Calculated properties

Ir$_{6}$MgSc$_{5}$ (Immm, #71)
functional: r2SCAN meta-GGA
λ at the reflectance dip: 410 nm
reflectance R(λ$_{dip}$): 30 %